According to PBEsol+SOC, tetragonal intermetallic Rh2CoBi (I4/mmm) (spins up-up-down) has an electronic DOS in a window of about ±0.4 eV centered on the Fermi energy of 1.034 states/eV per atom, a largest local spin magnetic moment μ_spin of 1.606 μ_B, a maximum on-site orbital magnetic moment (absolute value) of 0.103 μ_B and an energy relative to the state initialized with parallel spins of 65.47 meV per Co atom.
According to r²SCAN, monoclinic tantalum vanadium oxide TaV5O12 (C2/m) has a ρ_calc of 5.681 g/cm3, a mean nearest-neighbor separation of 1.909 angstrom, an a of 8.684 angstrom, a unit cell dimension b of 6.510 angstrom, a c of 7.106 angstrom and a β (conventional cell) of 114.0 degrees.
At the PBEsol level, tetragonal intermetallic NbRu2Pt (P4/mmm) shows a mean atomic volume of 15 Å³ per atom.
At the SevenNet-l3i5 (machine-learned potential) level, monoclinic zirconium hafnium tungsten nitride Zr2HfWN4 (C2/m) shows a K_0 of 256 GPa.